DFT results

## an O vacancy near the interface of amorphous SiO2 on amorphous InGaZnO4, 0.7 Å into the amorphous InGaZnO4 from interface 2
HSE06 results
remark: one site in one model; one charge is only metastable; the glass itself may hold the carrier; includes a wider rearrangement of the stack; an unsure charge correction; a lower structure may be missing; this method missed its lab check
thermodynamic transition level ε(+2/+1) relative to the valence band maximum of amorphous InGaZnO4: 3.51 eV
thermodynamic transition level ε(+2/0) relative to the valence band maximum of amorphous InGaZnO4: 3.24 eV